First-principles data

amorphous InGaZnO₄ quenched at 270 K/ps, Ga atom (neighbours O at 1.81, 1.85 and 1.99 Å; H at 1.55 Å; nearest metal Zn at 2.70 Å; 1.55 Å from the defect) at interstitial H (charge -1; as H on metal; nearest metals Ga at 1.6 Å, Zn at 3.0 Å, In at 3.0 Å, Zn at 3.1 Å and Ga at 3.2 Å) by HSE06 on r2SCAN geometries (remark: such values missed their lab check; a learned potential made the glass; usually not the lowest form at this charge; includes a lasting rearrangement of the glass) → ⁷¹Ga quadrupole coupling C_Q (eQV_zz/h) 34.8 MHz, quadrupole asymmetry parameter η 0.67
amorphous In-Ga-Zn oxide (In:Ga:Zn = 2:2:1), Ga atom (bonded to 4 O; 2.80 Å from the defect) at interstitial H (charge -1; as a hydroxyl; nearest metals In at 2.6 Å, In at 2.6 Å, In at 2.7 Å, Ga at 2.8 Å and In at 2.8 Å) by HSE06 on r2SCAN geometries (remark: such values missed their lab check; a learned potential made the glass; it may ionize in a larger cell; metals trap two of the electrons, and in HSE06 such forms are almost never as stable as charge +1) → ⁷¹Ga quadrupole coupling C_Q (eQV_zz/h) -14.6 MHz
amorphous Ga-Zn oxide (Ga:Zn = 2:1), Ga atom (bonded to 4 O; 3.72 Å from the defect) at an O vacancy (charge 0; the missing O was bonded to 1 Ga and 2 Zn; nearest metals Zn at 1.3 Å, Ga at 1.8 Å, Zn at 2.8 Å, Ga at 3.0 Å and Zn at 3.1 Å) by LAK on r2SCAN geometries (remark: such values missed their lab check; a learned potential made the glass; includes a lasting rearrangement of the glass) → ⁷¹Ga quadrupole coupling C_Q (eQV_zz/h) 21.2 MHz
amorphous 1:3:6 indium-gallium-zinc oxide, Ga atom (bonded to 4 O; to 5 O without the defect; 3.79 Å from the defect) at an O vacancy (charge +2; the missing O was bonded to 1 Ga and 2 Zn; nearest metals Ga at 1.8 Å, Zn at 2.6 Å, Zn at 3.0 Å, Zn at 3.3 Å and Zn at 3.5 Å) by LAK on r2SCAN geometries (remark: such values missed their lab check; a learned potential made the glass; includes a lasting rearrangement of the glass) → ⁷¹Ga quadrupole coupling C_Q (eQV_zz/h) 17.3 MHz